At the r²SCAN+rVV10 level, a 3-atom Pd cluster on the bare ZrN(100) surface (lowest form found, unreacted with the surface) (remark: this method missed its lab check; this method wrongly makes the bulk metal magnetic; the flat form isn't level) shows an energy per atom relative to the bulk metal of 0.66 eV.
According to r²SCAN+rVV10, Re_5 on clean monoclinic HfO$_2$(-111) (lowest form found, unreacted with the surface) (remark: this method missed its lab check) has an energy per atom relative to the bulk metal of 2.86 eV and a binding energy per atom against free atoms (positive if bound) of 5.10 eV.